Computed values

Pd-Pt-Cu compound PdPt2Cu9 (space group P4/mmm, no. 123); r2SCAN; permittivity at 633 nm (ε1) -11; permittivity at 633 nm (ε2) 18
Ru-Nb-Sn compound Ru2NbSn (space group I4/mmm, no. 139); r2SCAN; permittivity at 633 nm (ε1) 31; permittivity at 633 nm (ε2) 17